GaN(10-10), with one OH on each top Ga and one H on each top N, after adsorbing 4.1 HF per nm², reaction HF(g) → HF(surface, split or whole), 0.99 nm² cell / rev-vdW-DF2//r2SCAN+rVV10 (remark: not checked against measurements; a rebuilt layer, which a real surface needn't reach) / mean differential reaction energy over the range from zero to this coverage: -1.11 eV / average ΔE of reaction over the coverage range from 2.0 per nm² to the present coverage: -1.24 eV
Ge(100)-(2×1) + 1 H per dimer atom + 3.1 O/nm², reaction H2O(g) → O(surface) + H2(g), surface unit cell of 1.28 nm² / RPA@PBEsol//r2SCAN+rVV10 (remark: r2SCAN+rVV10 missed its lab check on metals; a rebuilt layer, which a real surface needn't reach) / mean differential reaction energy over the range from zero to this coverage: -0.17 eV